Computed values

Calculations on SbGa₄As₅ [#8] with GFN1-xTB (tight binding) yield a Hill shear modulus of 26.58 GPa, a VRH Young's modulus of 69.86 GPa, a polycrystalline Poisson's ratio ν (Hill average) of 0.314, a vL (polycrystal) of 4.250 km s⁻¹, a speed of sound (shear waves, polycrystal) of 2.212 km s⁻¹ and an elastic-constant Debye temperature TD of 256.6 K.

Calculations on Hf₂SSe₃ [#156] with PET-OMat-S+D3(BJ) (machine-learned potential) yield a Hill shear modulus of 27.94 GPa, a VRH Young's modulus of 67.94 GPa, an elastic constant C11 of 124.3 GPa, an elastic constant C12 of 28.43 GPa, an elastic constant C13 of 11.51 GPa and an elastic constant C33 of 49.00 GPa.

With EAM (force field), we obtain for FeCoPt2 [Cmmm] a Hill shear modulus of 60.72 GPa, a VRH Young's modulus of 167.1 GPa, a polycrystalline Poisson's ratio ν (Hill average) of 0.376, a vL (polycrystal) of 4.319 km s⁻¹, a speed of sound (shear waves, polycrystal) of 1.928 km s⁻¹ and an elastic-constant Debye temperature TD of 276.6 K.

With MACE-MPA-0 (machine-learned potential), we obtain for TiSiN₂O [#9] a Hill shear modulus of 32.16 GPa, a VRH Young's modulus of 84.71 GPa, a polycrystalline Poisson's ratio ν (Hill average) of 0.317, a vL (polycrystal) of 6.577 km s⁻¹, a speed of sound (shear waves, polycrystal) of 3.406 km s⁻¹ and an elastic-constant Debye temperature TD of 466.9 K.